Calculated properties

DFT (PBEsol) gives the (110) surface of ScInN2 in P4/mmm (9.1 Å film) an E_vac − E_VBM of 3.89 eV.
PW91 predicts that the MgO (0 0 1) surface (t_film = 6.3 Å) has an E_vac − E_VBM of 5.28 eV. As measured, MgO (Fm-3m) has an ionisation energy of 6.7 eV (MIES).
DFT (PBEsol) gives the AlGa3P2As2 (11-20) surface in R3m (t_film = 5.9 Å) an E_vac − E_VBM of 5.29 eV.
optB88-vdW predicts that the (11-20) surface of BaCaF4 in R-3m (6.2 Å film) has an E_vac − E_VBM of 6.48 eV.
HSEsol gives a (010) slab of PbTe (thickness ≈ 8 Å, S substituted for the outermost Te) an E_vac − E_VBM of 5.16 eV.
DFT (PBEsol) gives the InYTeSe (11-20) surface in R3m (t_film = 6.3 Å) an E_vac − E_VBM of 4.39 eV.
PBE0@PBE predicts that substitutional sulfur on the selenium site (6-fold site) in a sheet of Sb4Se3Te3 (site fraction 1/6) has an E_vac − E_VBM of 5.68 eV.
HSE06@PBE predicts that the monoclinic Ga2S3 (0 1 0) surface (t_film = 6.6 Å) has an E_vac − E_VBM of 6.82 eV.
DFT-LDA gives the In2NP (11-20) surface in P3m1 (t_film = 3.9 Å) an E_vac − E_VBM of 5.59 eV.
DFT-LDA predicts that a two-dimensional (2D) nanosheet of InS has an E_vac − E_VBM of 6.55 eV.
optB88-vdW predicts that a sheet of HfSn2S4Se2 in Cm (2 layers) (remark: doubtful) has an E_vac − E_VBM of 6.68 eV.
r2SCAN+D4 gives a two-dimensional (2D) nanosheet of In2SeS in P-3m1 (3 layers thick) (remark: doubtful) an E_vac − E_VBM of 5.92 eV.
HSE06@PBE gives the (110) surface of SnSiO4 in I41/amd (9.3 Å film) an E_vac − E_VBM of 9.25 eV.
HSE06 hybrid DFT gives the ZnMg2O3 (11-20) surface in P-3m1 (t_film = 7.5 Å) an E_vac − E_VBM of 5.46 eV.
DFT (PBE) predicts that the MgGeO3 ilmenite (0001) surface (t_film = 4.6 Å) has an E_vac − E_VBM of 5.03 eV.
revPBE predicts that the ZnCdO2 (0 1 0) surface in Pmc2_1 (t_film = 18.0 Å) has an E_vac − E_VBM of 5.36 eV.